Computed values

crystal  symmetry  case  functional  mean voltage for removing all the Li, by PBEsol+U+V [V]
Li₂Fe₂(SO₄)₂F₃  R3, rhombohedral  element: Li  PBEsol+U+V (each end's U and V by linear response)  4.35